Computed values

Formula; Space group; System; Functional; Defect formation energy [eV]
InSb3Se6; Cm; neutral Se vacancy (site 6 of 6), 30-atom cell, from the pure elements; PET-MAD-S 1.6+D3(BJ) (machine-learned potential); 1.96